We ran optB86b-vdW on the zinc-blende SiGe (110) surface (21.8 Å layer with hydrogen surface passivation) and found that its valence band maximum below the vacuum level is 4.6 eV.
When a freestanding sheet of ZrTiTe3Se is calculated with HSE03 (remark: doubtful: the k-points may have missed a band edge, or a crossing of bands), the valence band maximum below the vacuum level is 5.0 eV.